With r2SCANh, we obtain for Cu8B24S13 in P1 a cell volume per atom of 12.5 Å³/atom.
Experiment gives Cu2Te (hexagonal, P6/mmm) a formation enthalpy of -41.8 kJ/mol (298 K). Calculations on Cu2Te in R-3m with rev-vdW-DF2 yield a heat of formation of -0.01 eV atom⁻¹.
With r2SCAN+rVV10, we obtain for triclinic PdSiBr₇ in P1̄ a cell volume per atom of 31.6 Å³/atom.
Calculations on tetragonal Mg₂Te in I4̄m2 with HSE06 yield a theoretical Eg of 1.08 eV.
Calculations on tetragonal Ni₂MoGa in I4/mmm with PBE yield a cell volume per atom of 12.9 Å³/atom.
With r²SCAN, we obtain for Pd6AuCd in P-6m2 a highest magnetic moment on any atom of 0.18 μB, a saturation magnetization of 0.09 T, a magnitude of the spin polarisation P at the Fermi energy of 36 % and an energy of the lowest non-ferromagnetic order relative to the ferromagnetic state of 2 meV per magnetic atom.
Calculations on monoclinic silver bismuth tetraiodide in P2/m with r2SCAN+rVV10 yield a crystallographic density Dx of 6.03 g/cm3, an energy relative to competing phases of 17 meV atom⁻¹ and an atomisation energy per atom of 2.34 eV atom⁻¹.
Calculations on orthorhombic LiMg₂AlF₈ in Cmm2 with r²SCAN yield a crystallographic density Dx of 3.16 g/cm3, an energy relative to competing phases of 13 meV atom⁻¹ and an atomisation energy per atom of 5.04 eV atom⁻¹.
With HSE06, we obtain for rhombohedral cadmium carbonate in R3m a theoretical smallest direct band-gap energy Eg,dir of 3.31 eV.
Calculations on Ba2OSe in R-3m with r2SCAN+rVV10 yield a crystallographic density Dx of 5.57 g/cm3, an energy relative to competing phases of 127 meV atom⁻¹ and an atomisation energy per atom of 4.99 eV atom⁻¹.
With r²SCAN, we obtain for hexagonal Al₅C₃N in P6₃mc a heat of formation of -0.48 eV atom⁻¹.
Calculations on orthorhombic KAu₂Zn₂Ga in Cmmm with r²SCAN yield a cell volume per atom of 20.2 Å³/atom.